Q: What does LC-ωPBE-D3(BJ)/SMD//B3LYP-D4 give for the acetic acid-aided breaking of the Si-N bond in Si(NHSiH3)2(OH)-NHSiH3, a cluster representing silicon nitride, by water in aqueous solution (3 further explicit waters, etchant at 1 mol/L, associative path) (remark: this method missed its lab check; ωB97M-V's Si-N barriers are far below those from measured etch rates)?
A: The Gibbs energy barrier at 25 °C (largest rise from the reactants or any minimum reached first) is 60.2 kJ/mol and the log10 of the Eyring rate per bond in s⁻¹ (25 °C, 1 mol/L of etchant) is 2.2.

Task: estimate the ωB97M-V/C-PCM//B3LYP-D4 result for the wet-chemical oxidation by H2O2 with added F⁻ of the Si-C bond of Si(OH)F2-CH2SiH3, a molecular cluster representing SiC or SiCO, in water (3 further explicit waters, etchant at 1 mol/L, its parts already together, an alternative to the lowest path found, multistep oxidation) (remark: this method missed its lab check; probably too high, as this functional overestimates saddles with a long O-O bond).
Answer: Gibbs energy barrier at 25 °C (largest rise from the reactants or any minimum reached first) 126.7 kJ/mol

Q: What does r²SCAN-D4/SMD//B3LYP-D4 give for the aqueous cleavage of the Si-Si bond of SiF3-SiH2CH3 (a cluster model of carbon-doped silicon) by water (3 further explicit waters, in pure water, a second alternative to the lowest path found, associative path) (remark: this method missed its lab check; a structure keeps a stray imaginary mode)?
A: The Gibbs energy barrier at 25 °C (largest rise from the reactants or any minimum reached first) is 112.9 kJ/mol.

Q: What does LC-ωPBE-D3(BJ)/SMD//B3LYP-D4 give for aq. HO2⁻ oxidation of Si(GeH3)(OH)2-GeH3 (Si-Ge bond, cluster model for SiGe) (no further explicit waters, etchant at 1 mol/L, multistep oxidation) (remark: this method missed its lab check; with so few waters the barrier may be far off; ωB97M-V's barriers for Ge and SiGe are far above those from measured etch rates)?
A: The Gibbs energy barrier at 25 °C (largest rise from the reactants or any minimum reached first) is 36.2 kJ/mol and the log10 of the Eyring rate per bond in s⁻¹ (25 °C, 1 mol/L of etchant) is 6.4.